Calculations on ZnGaON (space group Pmc2_1) with r2SCAN yield a ΔE(VB1–VB2) of 0.01 eV. With HSE06, we obtain for Na3H5Se4O16 (space group P-1) a calculated bandgap of 5.9 eV. With r2SCAN, we obtain for Ta2Ni3Ge (space group P6_3/mmc) a ΔHf of -0.4 eV per atom. With r2SCAN, we obtain for Ag4Cl3F (space group Pmmn) an average partial charge on silver by Bader partitioning of 0.62 e, an average partial charge on chlorine by Bader partitioning of -0.57 e and an average partial charge on fluorine by Bader partitioning of -0.77 e.